Computed values

Task: estimate the r2SCAN ΔSCF on r2SCAN+rVV10 geometries result for a surface O atom (bonded to 2 H and Hf; donating an H bond to Cl; 0.2 Å above the adsorbate-free surface's top heavy atom) beside reacted Si2Cl6 (split into Cl5Si2 (on Hf and O) and Cl (on Hf)) on hydroxylated monoclinic HfO2(-111) surface (2.3 terminal OH/nm², 2.3 bridging OH/nm²) (coverage 0.76 × 10¹⁴ cm⁻²) (remark: its lab check passed, but had no case like this; other products may be lower).
Answer: O 1s XPS binding energy referred to the vacuum level of the surface before adsorption and calibrated to a single measured peak 539.14 eV, ΔBE(O 1s) vs. the substrate peak 3.94 eV, initial-state contribution to the O 1s core-level shift relative to the substrate peak 2.13 eV and final-state relaxation term in BE(O 1s) − BE(substrate O 1s) 1.81 eV

Task: estimate the HSE06 ΔSCF on r2SCAN+rVV10 geometries result for a surface O atom (bonded to H and 2 Al; accepting an H bond from O, donating an H bond to F; 2.4 Å below the adsorbate-free surface's top heavy atom) beside reacted MoF6 (split into F5MoO (with O from the slab, with no bond to the surface) and F (on Al)) on Al2O3 (amorphous, 7.2 surface OH per nm²) (coverage 0.90 × 10¹⁴ cm⁻²) (remark: its lab check passed, but had no case like this; one small patch, and a learned potential made the glass; the surface is metastable, as it has a lower form; includes a rearrangement of the slab; other products may be lower).
Answer: O 1s XPS binding energy referred to the vacuum level of the surface before adsorption and calibrated to a single measured peak 538.60 eV and ΔBE(O 1s) vs. the substrate peak 2.61 eV

Q: What does r2SCAN ΔSCF on r2SCAN+rVV10 geometries give for a surface O atom (bonded to 3 Ga; level with the surface's top heavy atom; one of 4 alike) of adsorbate-free β-Ga2O3(010) (remark: its lab check passed, but had no case like this; the surface is metastable, as it has a lower form)?
A: The vacuum-referenced O 1s core-level binding energy calibrated against one experimental peak is 536.66 eV, the ΔBE(O 1s) vs. the substrate peak is 0.32 eV, the initial-state contribution to the O 1s core-level shift relative to the substrate peak is 0.39 eV and the final-state relaxation term in BE(O 1s) − BE(substrate O 1s) is -0.07 eV.

Task: estimate the r2SCAN ΔSCF on r2SCAN+rVV10 geometries result for an O atom (bonded to H and O, and to Si of the surface; donating an H bond to O) of intact adsorbed H2O2 on dried amorphous SiO2, with strained, exposed Si and 1.4 free OH per nm² (coverage 0.69 per nm²) (remark: its lab check passed, but had no case like this; one small patch, and a learned potential made the glass; the surface is metastable, as it has a lower form; less sure, as electrons probably drifted into a level that the hole pulls down).
Answer: O 1s XPS binding energy referred to the vacuum level of the surface before adsorption and calibrated to a single measured peak 541.65 eV, ΔBE(O 1s) vs. the substrate peak 3.48 eV and final-state relaxation term in BE(O 1s) − BE(substrate O 1s) 0.08 eV

Q: What does r2SCAN ΔSCF on r2SCAN+rVV10 geometries give for a surface O atom (bonded to 2 H and 2 Zn; donating an H bond to F, donating an H bond to O; 0.1 Å below the adsorbate-free surface's top heavy atom) beside reacted MoF6 (turned into F6MoO (with O from the slab, on In and Zn)) on InGaZnO4 (amorphous, 6.9 surface OH per nm²) (coverage 0.86 × 10¹⁴ cm⁻²) (remark: its lab check passed, but had no case like this; one small patch, and a learned potential made the glass; the surface is metastable, as it has a lower form; other products may be lower)?
A: The O 1s XPS binding energy referred to the vacuum level of the surface before adsorption and calibrated to a single measured peak is 538.60 eV, the ΔBE(O 1s) vs. the substrate peak is 4.05 eV, the initial-state contribution to the O 1s core-level shift relative to the substrate peak is 2.31 eV and the final-state relaxation term in BE(O 1s) − BE(substrate O 1s) is 1.74 eV.

Task: estimate the r2SCAN ΔSCF on r2SCAN+rVV10 geometries result for an O atom (in C2H4O2; bonded to C, and to Si of the surface) of reacted acetic acid (inserted into a surface Si-Si bond) on (2×1)-reconstructed Si(100) surface with each dimer atom capped by one H (coverage 0.85 × 10¹⁴ cm⁻²) (remark: other products may be lower).
Answer: O 1s XPS binding energy referred to the vacuum level of the surface before adsorption and calibrated to a single measured peak 536.41 eV

Q: What does HSE06 ΔSCF on r2SCAN+rVV10 geometries give for a surface O atom (bonded to 3 Zr, and to C of the adsorbate; 0.4 Å below the adsorbate-free surface's top heavy atom) beside intact adsorbed acetic acid on bare m-ZrO2(-111) surface (coverage 0.75 × 10¹⁴ cm⁻²) (remark: its lab check passed, but had no case like this; at best metastable, as a reacted form is lower)?
A: The O 1s XPS binding energy referred to the vacuum level of the surface before adsorption and calibrated to a single measured peak is 536.74 eV and the ΔBE(O 1s) vs. the substrate peak is 1.56 eV.

Q: What does r2SCAN ΔSCF on r2SCAN+rVV10 geometries give for an O atom (in C5MoO5; bonded to C, and to W of the surface) of the adsorbed product of the step Mo(CO)6 → Mo(CO)5* + CO* on pristine W(110) (coverage 0.88 × 10¹⁴ cm⁻²) (remark: its lab check passed, but had no case like this; the product may have lower forms)?
A: The O 1s BE (vs. E_F, one-point calibration to experiment) is 530.69 eV.

Task: estimate the HSE06 ΔSCF result for the mean line of the regular O atoms inside the amorphous HfO2 in a stack of HfO2/SiO2 on Si(001) (model 2) (remark: one small model of the interface; includes this model's interface dipole).
Answer: O 1s peak position in binding energy (zero at the Si VBM, one-point experimental calibration) 530.54 eV

Task: estimate the LAK ΔSCF on r2SCAN geometries result for an O atom (bonded to 4 Hf at 2.13 to 2.31 Å; 4.2 Å into the monoclinic HfO2(010) from the electrode's outer plane) in a stack of monoclinic HfO2(010) between Pt(111) electrodes (remark: atoms' shifts narrowly missed their lab check; one small model of the interface; the oxide's binding energies are probably too high).
Answer: O 1s BE (vs. E_F, calibrated to one measured line) 530.13 eV

Q: What does HSE06 ΔSCF on r2SCAN+rVV10 geometries give for a surface O atom (bonded to H and Zn, and to Ga of the adsorbate; donating an H bond to O; 0.4 Å above the adsorbate-free surface's top heavy atom) beside the adsorbed product of the step O-H* + GaMe3 → O-GaMe2* + CH4 on hydroxylated wurtzite ZnO(0001), with 5.6 bridging OH per nm² (coverage 0.92 per nm²) (remark: its lab check passed, but had no case like this; the slab has an unscreened polarization field; the slab's own field lowers the top's lines by roughly 0.2 eV against the substrate's; the product may have lower forms)?
A: The O 1s XPS binding energy referred to the vacuum level of the surface before adsorption and calibrated to a single measured peak is 534.39 eV and the ΔBE(O 1s) vs. the substrate peak is 1.27 eV.

Q: What does RPBE ΔSCF on r2SCAN+rVV10 geometries give for an O atom (bonded to C, and to Ru of the surface; one of 3 alike) of intact adsorbed tricarbonyl(2,3-dimethylbutadiene)ruthenium on pristine Ru(0001) (coverage 0.99 × 10¹⁴ cm⁻²) (remark: its lab check passed, but had no case like this; at best metastable, as a reacted form is lower)?
A: The O 1s BE (vs. E_F, one-point calibration to experiment) is 530.90 eV.

Q: What does HSE06 ΔSCF on r2SCAN+rVV10 geometries give for a surface O atom (bonded to 2 Ti and 4 Sr; 1.9 Å below the surface's top heavy atom; one of 8 alike) of bare tetragonal SrTiO3(001), TiO2-ended (remark: its lab check passed, but had no case like this; the real surface's full reconstruction is left out)?
A: The vacuum-referenced O 1s core-level binding energy calibrated against one experimental peak is 534.72 eV and the ΔBE(O 1s) vs. the substrate peak is 0.62 eV.

Q: What does RPBE ΔSCF on r2SCAN+rVV10 geometries give for an O atom (bonded to C, and to 2 Mo of the surface) of intact adsorbed HCOOH on Mo(110) surface with a 1/2 ML (2×1) oxygen overlayer in threefold sites (coverage 0.89 × 10¹⁴ cm⁻²) (remark: at best metastable, as a reacted form is lower)?
A: The O 1s BE (vs. E_F, one-point calibration to experiment) is 532.77 eV.

Task: estimate the r2SCAN ΔSCF on HSE06 geometries result for the mean line of the regular O atoms inside the ZnO in a stack of a-Al2O3-coated ZnO(11-20) (remark: one small model of the interface).
Answer: O 1s BE referenced to the ZnO VBM (calibrated to a single experimental peak) 529.12 eV

Task: estimate the r2SCAN ΔSCF on r2SCAN+rVV10 geometries result for an O atom (bonded to 2 C) of gaseous diethyl ether (Et2O) (molecule in isolation).
Answer: vacuum-referenced O 1s core-level binding energy calibrated against one experimental peak 538.06 eV, shift in O 1s core ionisation energy relative to oxygen attached to 2 H in H2O gas -1.84 eV, initial-state contribution to the O 1s core-level shift relative to O bonded to 2 H in gas-phase H2O -0.16 eV and screening term in ΔE_B(O 1s) relative to O bound to 2 H in H2O(g) -1.68 eV